We ran r2SCAN+rVV10 on polar orthorhombic (Pca21) Hf0.5Zr0.5O2 with Ti on 6.25% of the cation sites ((111) film at +2% biaxial strain, one quasi-random Hf15Zr15Ti2O64 cell, single domain, axis 1 the long one and 3 along the polarization as counted from fluorite) and found that its clamped-ion contribution to the piezoelectric constant e33 is 0.61 C m⁻², its internal-relaxation part of the piezoelectric stress coefficient e33 is -2.53 C m⁻² and its elastic stiffness coefficient C33, clamped-ion contribution is 427 GPa.
We ran r2SCAN+rVV10 on the polar Pca2₁ phase of Hf₀.₅Zr₀.₅O₂ with 12.5 cat.% Yb and compensating vacancies on 3.12% of O sites (stress-free, one quasi-random Hf14Zr14Yb4O62 cell, single domain, axis 1 the long one and 3 along the polarization as counted from fluorite) (remark: functionals disagree widely) and found that its clamped-ion contribution to the piezoelectric constant e33 is 0.50 C m⁻² and its internal-relaxation part of the piezoelectric stress coefficient e33 is -1.17 C m⁻².
We ran r2SCAN+rVV10 on wurtzite AlN with B on 25% of the cation sites, with the dopants confined to every second basal plane (stress-free, Al36B12N48 cell, single domain) and found that its clamped-ion contribution to the piezoelectric constant e33 is -0.48 C m⁻², its internal-relaxation part of the piezoelectric stress coefficient e33 is 1.99 C m⁻² and its elastic stiffness coefficient C33, clamped-ion contribution is 547 GPa.
When Ca and Ti co-doped wurtzite AlN (8.33% and 8.33% of cation sites, respectively) ((0001) film at -1% biaxial strain, one quasi-random Al40Ca4Ti4N48 cell, single domain) is calculated with r2SCAN+rVV10, the clamped-ion contribution to the piezoelectric constant e33 is -0.55 C m⁻², the internal-relaxation part of the piezoelectric stress coefficient e33 is 2.00 C m⁻² and the elastic stiffness coefficient C33, clamped-ion contribution is 438 GPa.
We ran r2SCAN+rVV10 on Zn and Si co-doped wurtzite GaN (16.7% and 16.7% of cation sites, respectively) ((0001) film at -2% biaxial strain, one quasi-random Ga32Zn8Si8N48 cell, single domain) and found that its clamped-ion contribution to the piezoelectric constant e33 is -0.90 C m⁻², its internal-relaxation part of the piezoelectric stress coefficient e33 is 1.42 C m⁻² and its elastic stiffness coefficient C33, clamped-ion contribution is 521 GPa.
We ran r2SCAN+rVV10 on Mg and Ti co-doped wurtzite AlN (16.7% and 16.7% of cation sites, respectively) ((0001) film at -2% biaxial strain, one quasi-random Al32Mg8Ti8N48 cell, single domain) and found that its clamped-ion contribution to the piezoelectric constant e33 is -0.67 C m⁻², its internal-relaxation part of the piezoelectric stress coefficient e33 is 2.01 C m⁻² and its elastic stiffness coefficient C33, clamped-ion contribution is 437 GPa.
We ran r2SCAN+rVV10 on Mg and Ta co-doped wurtzite AlN (25% and 12.5% of cation sites, respectively) ((0001) film at +3% biaxial strain, one quasi-random Al30Mg12Ta6N48 cell, single domain) (remark: functionals disagree widely) and found that its clamped-ion contribution to the piezoelectric constant e33 is -0.25 C m⁻² and its internal-relaxation part of the piezoelectric stress coefficient e33 is 3.60 C m⁻².
We ran r2SCAN+rVV10 on the polar Pca2₁ phase of ZrO₂ with 3.12 cat.% Sr and compensating vacancies on 1.56% of O sites ((001) film at 0% biaxial strain, one quasi-random Zr31SrO63 cell, single domain, axis 1 the long one and 3 along the polarization as counted from fluorite) and found that its clamped-ion contribution to the piezoelectric constant e33 is 0.61 C m⁻², its internal-relaxation part of the piezoelectric stress coefficient e33 is -2.21 C m⁻² and its elastic stiffness coefficient C33, clamped-ion contribution is 411 GPa.
When Li and Si co-doped wurtzite AlN (2.08% and 4.17% of cation sites, respectively) (stress-free, one quasi-random Al45Si2LiN48 cell, single domain) is calculated with r2SCAN+rVV10, the clamped-ion contribution to the piezoelectric constant e33 is -0.43 C m⁻², the internal-relaxation part of the piezoelectric stress coefficient e33 is 1.95 C m⁻² and the elastic stiffness coefficient C33, clamped-ion contribution is 475 GPa.
We ran r2SCAN+rVV10 on Ca and Hf co-doped wurtzite GaN (16.7% and 16.7% of cation sites, respectively) (stress-free, one quasi-random Ga32Ca8Hf8N48 cell, single domain) and found that its clamped-ion contribution to the piezoelectric constant e33 is -0.79 C m⁻², its internal-relaxation part of the piezoelectric stress coefficient e33 is 2.21 C m⁻² and its elastic stiffness coefficient C33, clamped-ion contribution is 357 GPa.
We ran r2SCAN+rVV10 on Ca-doped polar orthorhombic (Pca2_1) ZrO₂ with Ca on 3.12% of cation sites, compensating vacancies on 1.56% and uncompensated vacancies on 1.56% of the O sites (stress-free, one quasi-random Zr31CaO62 cell, single domain, axis 1 the long one and 3 along the polarization as counted from fluorite) and found that its clamped-ion contribution to the piezoelectric constant e33 is 0.61 C m⁻², its internal-relaxation part of the piezoelectric stress coefficient e33 is -2.24 C m⁻² and its elastic stiffness coefficient C33, clamped-ion contribution is 409 GPa.
We ran r2SCAN+rVV10 on wurtzite GaN with Sc on 16.7% of the cation sites ((0001) film at -2% biaxial strain, one quasi-random Ga40Sc8N48 cell, single domain) and found that its clamped-ion contribution to the piezoelectric constant e33 is -0.99 C m⁻², its internal-relaxation part of the piezoelectric stress coefficient e33 is 1.76 C m⁻² and its elastic stiffness coefficient C33, clamped-ion contribution is 439 GPa.